Pb segregated at the Σ9 (221)[1$\bar{1}$0] symmetric tilt grain boundary in fcc Au, replacing Au at the most open boundary site, coverage of one solute atom per 0.77 nm² | r2SCAN (remark: this method missed its lab check) | segregation energy ΔE$_{seg}$ from a bulk Au substitutional site (negative if bound): -0.53 eV